Simulation summary

Ba3SiO5 (space group I4/mcm), gap: HSE06, wavelength: 589, thickness: 500
functional: an independent-particle absorption spectrum with spin-orbit coupling (r2SCAN, with HSE06's shift)
calculated absorption onset offset E_onset − Eg including SOC: 0.54 eV
n(589 nm) with SOC: 1.87
birefringence Δn at 589 nm including spin-orbit coupling: 0.010

cinnabar-type HgSe, gap: HSE06, wavelength: 589, thickness: 500
functional: an independent-particle absorption spectrum with spin-orbit coupling (r2SCAN, with HSE06's shift)
calculated absorption onset offset E_onset − Eg including SOC: 0.23 eV
n(589 nm) with SOC: 3.63
birefringence Δn at 589 nm including spin-orbit coupling: 0.399